First-principles data

At the PBEsol level, SnIn₂CsGe₃Te₂ (#38) shows a calculated band gap of 0.0 eV.

According to r2SCAN, Fe₂MnB₄ (#71) has a calculated band gap of 0.0 eV.